{"formula": "(1 0 0)-oriented ZrSnO4 surface", "sg": "No. 119", "case": "film thickness 4.0 Å", "xc": "r2SCAN+D3(BJ)-ATM", "surface energy [J/m²]": 1.10}
{"formula": "(11-20)-oriented MgCd2STe2 surface", "sg": "No. 156", "case": "film thickness 8.8 Å", "xc": "PET-MAD-S 1.6+D3(BJ) (machine-learned potential)", "surface energy [J/m²]": 0.40}